Simulation summary

crystal, case, functional, remark, recoil energy threshold [eV], threshold recoil energy / frozen-atom removal energy
H/Si0.5Ge0.5(100)-(2×1) at a coverage of 1 H per dimer atom, "recoil ejection of GeH from the surface, kick along the outward normal to the group GeH as a whole, which has 2 Ge-Ge and 1 Ge-Si bonds to the surface and whose Ge lies 1.45 Å below the highest atom, 1.22 nm² cell at 0 K", r2SCAN molecular dynamics, not checked against measurements, 8.51, 1.41